Task: estimate the rev-vdW-DF2 result for Lu on Mo's site in free-standing monolayer 2H-MoS2 (remark: such values missed their lab check).
Answer: (-/2-) charge transition level above the VBM 1.82 eV, (-/2-) charge transition level below the CBM -0.09 eV and vacuum-referenced (-1/-2) charge transition level -4.34 eV

Task: estimate the BEEF-vdW on rescaled rev-vdW-DF2 geometries result for oxygen interstitial in the subsurface region of Ir(100) (1.7 O atoms/nm², most stable site 2.15 to 4.3 Å deep) (remark: the same calculation in rev-vdW-DF2 missed its lab check on pure metals; the real surface reconstructs, unlike this one).
Answer: absorption energy (O referenced to gas-phase H<sub>2</sub>O − H<sub>2</sub>, negative = exothermic) 4.61 eV and ΔE relative to on-surface O 4.08 eV

Q: What does HSE06 on r2SCAN geometries give for an O atom (bonded to 2 In and 2 Zn; 3.88 Å from the defect) at interstitial H (charge +1; as a hydroxyl; nearest metals In at 2.6 Å, Ga at 2.6 Å, In at 2.7 Å, In at 3.1 Å and In at 3.2 Å) in amorphous indium gallium zinc oxide with an atomic ratio of In:Ga:Zn = 2:1:3 (remark: such values missed their lab check; a learned potential made the glass; includes a lasting rearrangement of the glass)?
A: The C_Q(¹⁷O) is -3.14 MHz.

Task: estimate the HSE06 ΔSCF on r2SCAN+rVV10 geometries result for a surface F atom (bonded to Al; level with the adsorbate-free surface's top heavy atom; one of 3 alike) beside intact adsorbed EtOH on AlN(0001) with 3/4 ML of F (1 ML = one per top-layer Al atom) (coverage 1.00 per nm²) (remark: its lab check passed, but had no case like this; the slab has an unscreened polarization field; the slab's own field lowers the top's lines by roughly 0.55 eV against the substrate's; a bond of the surface opens).
Answer: F 1s BE (vs. E<sub>vac</sub> of the adsorbate-free surface, one-point calibration to experiment) 690.53 eV

Q: What does RPBE ΔSCF on r2SCAN+rVV10 geometries give for an In atom (bonded to 3 Cl, and to Ru of the surface) of intact adsorbed InCl3 on Ru(0001)-(1×1)-H with H in all fcc hollows (coverage 0.99 per nm²) (remark: its lab check passed, but had no case like this; its calibration, in a metal, may not carry over)?
A: The In 3d5/2 binding energy (referenced to the Fermi level, calibrated to one measured line) is 444.04 eV.

Q: What does DD-RSH-CAM give for a S substitutional on O in ordered Hf<sub>0.5</sub>Zr<sub>0.5</sub>O<sub>2</sub> (P2<sub>1</sub>, monoclinic) (an ordered alloy, on the 2a site with 2 Zr + 1 Hf + 1 O neighbours at a mean 2.21 Å) (remark: a further charge may be stable; a charge may not be stable)?
A: The highest stable charge state is 6 e.

Task: estimate the r2SCAN+rVV10 result for a surface In atom (bonded to 5 O, and to F of the adsorbate; 1.4 Å below the adsorbate-free surface's top heavy atom; one of 2 alike) beside the adsorbed product of the step O-H* + WF6 → O-WF5* + HF on hydroxylated bixbyite In<sub>2</sub>O<sub>3</sub>(111) substrate with 3.4 × 10¹⁴ bridging OH groups/cm² (coverage 0.56 per nm²) (remark: the product may have lower forms).
Answer: shortest In-O bond distance 2.10 Å, longest In–O bond length 2.29 Å and In(surface)-F(adsorbate) bond distance 2.33 Å

Q: What does r²SCAN give for an added argon atom in amorphous Ti<sub>35</sub>Al<sub>15</sub>N<sub>50</sub> (in one cell, at the highest saddle of the easiest endless path, with nearby atoms Ti 2.20, Al 2.32, Ti 2.33, N 2.41 Å away) (remark: a learned potential made the glass; no mode is imaginary here, as the unstable one also moves the host)?
A: The lowest of the three normal-mode frequencies of argon in a rigid host is 131 1/cm, the Ar vibrational frequency (host atoms fixed, middle of three modes) is 301 1/cm and the highest of the three Ar vibrational frequencies with host atoms fixed is 425 1/cm.

Task: estimate the HSE06 result for the S-Zr pair (S<sub>O</sub>–Zr<sub>Si</sub>) in alpha-quartz SiO<sub>2</sub> (P3<sub>2</sub>21, trigonal) (charge +1, spin 1/2, about C1 symmetry, nucleus: O with 2 Si at 1.60 to 1.62 Å, 3.05 Å from the atom with the most spin, the higher in isotropic coupling's size of 2 such).
Answer: isotropic hyperfine interaction with the oxygen-17 nucleus -2.28 MHz, anisotropic part b of the ¹⁷O hyperfine interaction (A∥ = a<sub>iso</sub> + 2b) -4.12 MHz, ¹⁷O quadrupole coupling constant -5.32 MHz, asymmetry parameter of the electric-field-gradient (EFG) tensor 0.30, net spin within the atom's Voronoi cell 0.023 electrons and integrated p spin density inside the atomic PAW sphere 0.019 electrons

Q: What does r2SCAN with HSE06 band edges give for a Ga substitutional on Sr in Aurivillius-phase SrBi<sub>2</sub>Ta<sub>2</sub>O<sub>9</sub> (Cmc2<sub>1</sub>, orthorhombic) (with the pure elements as reservoirs) (remark: not checked against measurements)?
A: The defect formation energy with E<sub>F</sub> halfway between the VBM and CBM is 4.44 eV and the most stable charge state with the Fermi level at midgap is 1 e.

Q: What does PBEsol ΔSCF on r2SCAN+rVV10 geometries give for an S atom (in SH; bonded to H, and to Hf of the surface; accepting 2 H bonds from O) of reacted H2S (split into SH (on Hf) and H (on O)) on hydroxylated (-111) facet of m-HfO<sub>2</sub> bearing 2.3 terminal and 2.3 bridging OH groups plus 2.3 adsorbed H<sub>2</sub>O per nm² (coverage 0.76 per nm²) (remark: its lab check passed, but had no case like this; other products may be lower)?
A: The S 2p3/2 BE (vs. E<sub>vac</sub> of the adsorbate-free surface, one-point calibration to experiment) is 166.40 eV.

Task: estimate the r²SCAN result for Se-site-doped ZnSe (F-43m) with 6.9×10²⁰ I atoms per cm³ (3.12% of that sublattice) (periodic array of neutral dopants, at the undoped r2SCAN lattice, no spin-orbit coupling) (remark: the same calculation in HSE06 missed its lab check).
Answer: theoretical ΔE<sub>g</sub> on doping (host-like band edges) 0.021 eV

Task: estimate the HSE06 result for Pd interstitial migration in rutile GeO<sub>2</sub> (path: the lowest for long-range travel along one line, charge 0) (remark: not checked against measurements).
Answer: diffusion energy barrier 0.22 eV

Task: estimate the ωB97M-V/SMD//B3LYP-D4 result for the aqueous Si(OH)<sub>3</sub>-OSiH<sub>3</sub> + H<sub>3</sub>PO<sub>4</sub> reaction (Si–O cleavage, SiO<sub>2</sub> cluster model) (2 further explicit waters, etchant at 1 mol/L, associative path) (remark: this method missed its lab check; a structure keeps a stray imaginary mode).
Answer: Gibbs free energy of the first transition state (Si-O bond formation) relative to the separated reactants at 25 °C 43.1 kJ/mol and ΔG of the second intermediate vs. separated reactants (adduct, 25 °C) 57.5 kJ/mol

Task: estimate the HSE06 result for Al on Mg's site next to a vacancy of Mg in MgO (Fm-3m) (charge +1, spin 1, about C2v symmetry, nucleus: O with 5 Mg at 2.02 to 2.06 Å, 3.05 Å from the atom with the most spin, mean of 2 alike).
Answer: integrated p spin density inside the atomic PAW sphere 0.052 electrons

Q: What does PBE0-D3(BJ)//ωB97X-D3(BJ) give for the reactant complex of the gas-phase oxidative addition RhCl3 + H2S → RhH(SH)Cl3 (singlet) (remark: not checked against measurements; a ground state's spin is unsure)?
A: The enthalpy at 298 K with respect to the infinitely separated reactants is -110.6 kJ/mol.

Task: estimate the r2SCAN+rVV10 on rescaled PBEsol geometries result for atomic C_ads on the (111) face of cubic Rh (Fm-3m, cubic) (unreconstructed, with the B step (close-packed, with a triangular microfacet), on the vicinal (332) surface with terraces 12.3 Å wide, one C per 8.0 Å of step) (remark: this method missed its lab check; run without spin, though the metal is nearly magnetic).
Answer: step binding energy (most stable step site vs. most stable terrace site, positive if the step is favored) 0.30 eV, step energy change Δβ per unit length (C moved from terrace to step) -37 meV/Å, log₁₀(θ<sub>step</sub>/θ<sub>terrace</sub>) for the most favorable step and terrace sites in the dilute Boltzmann limit at 25 °C 5.0, log₁₀(θ<sub>step</sub>/θ<sub>terrace</sub>) for the most favorable step and terrace sites in the dilute Boltzmann limit at 200 °C 3.1 and log₁₀(θ<sub>step</sub>/θ<sub>terrace</sub>) for the most favorable step and terrace sites in the dilute Boltzmann limit at 400 °C 2.2

Task: estimate the r²SCAN result for Si-site Cl at the coincidence heterointerface of CoSi<sub>2</sub>(111) (Si termination) with TaN(0001) (WC prototype, Ta termination) (substituting on the most open Si site, one solute atom per 0.86 nm², matched at 7:12 surface cells, rotated by 10.9°, TaN strained by -2.2% and -2.2%) (remark: not checked against measurements; an idealized interface, with no sites tried inside the TaN).
Answer: solute segregation energy, referenced to a substitutional site in bulk CoSi<sub>2</sub> (negative values favour segregation) -0.58 eV

Task: estimate the rev-vdW-DF2//r2SCAN+rVV10 result for the etch step (*Si)2(*SiCl)SiCl + FNO(g) → (*Si)(*SiCl)SiClF + *Si(NO) (FNO breaking the Si-Si back bond) on (100) silicon with a 2×1 dimer reconstruction and every dimer atom singly Cl-terminated (1.18 nm² cell) (remark: not checked against measurements; other bonds change too).
Answer: relative energy of the product (separated reactants = 0) -5.10 eV

Q: What does r2SCAN on r2SCAN+rVV10 geometries give for the reaction W-O + H2 → W-H + H-O of one molecule with one W-O bond in glassy WO<sub>3</sub> (at one 2.02 Å bond picked as typical, with the attacked W bonded to 5 O, and the leaving O to 2 W at an angle of 170° to the bond) (remark: barely checked against measurements; a learned potential made the glass; its cells are open ones, with large voids; probably about 0.2 eV too low, to judge by coupled cluster on molecules; the search is unsure in glasses with a metal; reducing the cations instead may be far more favourable; the attacked bond doesn't fully break)?
A: The ΔE‡ (relative to the separated gas molecule and glass) is 1.85 eV and the activation energy relative to the molecule's lowest-energy state next to the bond is 1.90 eV.

Task: estimate the r²SCAN result for Zn on P's site in MoP (P-6m2).
Answer: q<sub>Bader</sub>(Zn) -0.16 e, atomic magnetic moment of zinc 0 Bohr magnetons, trace of the relaxation volume tensor 2.1 Å³, closest Zn-Mo contact 2.53 Å and closest Zn-P contact 3.13 Å

Q: What does transition-state theory on ωB97M-V//r2SCAN+rVV10 give for the ligand transfer F* + SiI4 → I* + SiFI3, which hands I to a top Hf atom (originally bonded to 6 F) on (100) facet of HfF<sub>4</sub> (1.52 nm² cell) (remark: r2SCAN+rVV10 missed its lab check on barriers)?
A: The log10 of the rate per empty site in s⁻¹ for gas-phase reactant at 1 Torr crossing the barrier at 150 °C is -3.8, the log10 of the rate per empty site in s⁻¹ for gas-phase reactant at 1 Torr crossing the barrier at 250 °C is -3.3, the log10 of the rate per empty site in s⁻¹ for gas-phase reactant at 1 Torr crossing the barrier at 350 °C is -2.9, the log10 of the kinetic constant in s⁻¹ for the adsorbed molecule passing over the barrier at 150 °C is 1.3, the log10 of the kinetic constant in s⁻¹ for the adsorbed molecule passing over the barrier at 250 °C is 3.3 and the log10 of the kinetic constant in s⁻¹ for the adsorbed molecule passing over the barrier at 350 °C is 4.7.

Q: What does HISS give for the H-N pair (H<sub>i</sub>–N<sub>i</sub>) in wurtzite GaN (P6<sub>3</sub>mc, hexagonal) (net spin 1 μB at charge +1 and 0 μB at charge 0)?
A: The ΔQ (+1/0) is 2.04 amu^½ Å and the max. atomic displacement, +1/0 is 0.25 Å.

Q: What does HSE06 give for a Cu substitutional on In in cubic ordered In<sub>0.25</sub>Al<sub>0.75</sub>As (P-43m, cubic) (an ordered alloy) (remark: less sure for a partly filled d or f shell; this method missed its lab check)?
A: The (0/-) charge transition level above the VBM is 0.46 eV, the (0/-) charge transition level below the CBM is 1.69 eV, the (-/2-) charge transition level above the VBM is 0.97 eV and the (-/2-) charge transition level below the CBM is 1.18 eV.

Q: What does HSE06 (partly with r2SCAN force constants) + T-matrix and Boltzmann transport give for Au at an interstitial site in cubic GaAs (charge +1, no free-carrier scattering, 1e20 defects/cm³) (remark: the same calculation in r2SCAN missed its lab check on dopants that give free carriers; the defect's scattering is probably a little low; rough, as an atom is too loosely held to be harmonic)?
A: The phonon thermal conductivity at 200 K is 22.6 W m⁻¹ K⁻¹, the phonon thermal conductivity at 400 K is 14.5 W m⁻¹ K⁻¹ and the phonon thermal conductivity at 600 K is 10.8 W m⁻¹ K⁻¹.

Task: estimate the optB88-vdW//rev-vdW-DF2 result for HN(CH<sub>3</sub>)<sub>2</sub>* → CH<sub>3</sub>NHCH<sub>2</sub>* + H* on Co/Si-terminated CoSi<sub>2</sub>(110) (remark: the same calculation in rev-vdW-DF2 missed its lab check).
Answer: reaction barrier measured from the adsorbed reactant 1.09 eV and E<sub>TS</sub> − E(gas-phase reactant) -0.22 eV

Task: estimate the rev-vdW-DF2 result for H<sub>2</sub>O on the (321) surface of molybdenum precovered with 7.2 bromine atoms per nm² (1.11 nm² cell).
Answer: net charge of the adsorbed species by Bader analysis -0.02 e, work function shift upon adsorption -0.08 eV and harmonic ν<sub>max</sub> of the adsorbate 3549 1/cm

Task: estimate the r²SCAN result for an O vacancy near the HfO<sub>2</sub>/In-terminated InP(001) interface (0.3 Å into the amorphous HfO2 from interface 1, the upper cation-terminated (001) face of InP against HfO2, total charge +1, reaction: H in the O vacancy → the vacancy + H on a nearby anion) (remark: one path at one site in one model; only H's modes are counted; not checked against measurements).
Answer: zero-point vibrational energy (ZPVE) correction to the forward barrier height, with H -0.054 eV, change in forward barrier height due to zero-point energy, deuterated -0.038 eV, zero-point correction to the reverse barrier with hydrogen -0.151 eV, zero-point vibrational energy correction to the reverse activation barrier, deuterium isotope -0.107 eV, zero-point energy correction to the reaction energy, with hydrogen 0.097 eV and ZPE correction to the reaction energy (D) 0.069 eV

Q: What does HSE06 on r2SCAN geometries give for a Ga atom (bonded to 4 O; 3.29 Å from the defect) at an O vacancy with one H 2.6 Å away (charge -1; as H on metal; the missing O was bonded to 4 Ga; the metals nearest to the vacant site are Ga at 1.5 Å, Ga at 1.8 Å, Ga at 2.3 Å, Ga at 2.3 Å and Ga at 3.3 Å) in amorphous Ga2O3 (remark: such values missed their lab check; a learned potential made the glass; metals trap two of the electrons; the sign means little, as η is near 1)?
A: The NQCC C_Q for Ga-71 is -24.3 MHz.

Q: What does r2SCAN+rVV10 give for the reaction Al-O + HF → Al-F + H-O of one molecule with one Al-O bond in glassy LaAlO<sub>3</sub> (mean over 2 typical bonds) (remark: this method missed its lab check on reaction energies; a learned potential made the glass; the search is unsure in glasses with a metal; many such bonds gave no path; at some sites the attacked bond doesn't fully break; at some sites it includes a lasting rearrangement of the glass)?
A: The reaction energy relative to the gas-phase molecule and the pristine glass (negative = exothermic) is -0.55 eV.

Task: estimate the HISS result for Cu on Si's site in 3C-SiC (F-43m) (net spin 2 μB at charge +1 and 3 μB at charge 0) (remark: the spin is unsure; such values missed their lab check).
Answer: emission FWHM at 0 K for electron capture in charge state +1 0.32 eV

Q: What does r2SCAN+rVV10 on rev-vdW-DF2 geometries give for an ordered monolayer of the thiol C8H18S (R-SH → RS* + H*, R = octyl, H* on a surface anion) on bare hexagonal La2O3(0001) (3.74 molecules per nm², 2 per cell) (remark: not checked against measurements; includes a rearrangement of the surface)?
A: The reaction energy per molecule relative to the uncoated surface and gas-phase molecules (negative = favorable) is -2.12 eV.